Task: estimate the r2SCAN result for VCrB8 in #47.
Answer: net magnetic moment μ 0.0 μ_B/atom

Task: estimate the r2SCAN result for PdBi3 in #68 (no spin).
Answer: E_form -0.1 eV per atom

Q: What does r2SCAN give for the MgTaNbO6(010) surface in #8?
A: The ΔE_ads of undissociated H2 at the r²SCAN level is -0.23 eV.

Task: estimate the r2SCAN result for LaPd5Hg4 in #65.
Answer: mass density 12.71 g/cm^3, decomposition energy (negative if stable) 100 meV/atom, E_coh 3.00 eV per atom and electronic DOS g(EF) 0.32 per eV per atom